Simulation summary

crystal & symmetry & system & theory & result \\
\hline
LuRuB$_{4}$ (010) & Pbam, #55 & thickness t = 11.4 Å & DFT (PBE) & density of states within about 0.2 eV of the Fermi level 0.265 states/eV per atom \\
MnPdGe (10-10) & P-62m, #189 & thickness t = 16.3 Å & DFT (r2SCAN) & density of states within about 0.2 eV of the Fermi level 0.355 states/eV per atom; spin polarisation near the Fermi level -13.18 %; largest spin moment on one atom 3.938 μB \\
Ta$_{2}$V$_{3}$CN$_{4}$ (110) & I4/mmm, #139 & thickness t = 6.3 Å & DFT (r2SCAN) & density of states within about 0.2 eV of the Fermi level 0.619 states/eV per atom \\
vanadium diselenide & P-3m1, #164 & free-standing 2D crystal, 1L nanosheet & PBE+D3(BJ) & density of states within about 0.2 eV of the Fermi level 0.516 states/eV per atom; spin polarisation near the Fermi level -14.33 %; largest spin moment on one atom 0.600 μB \\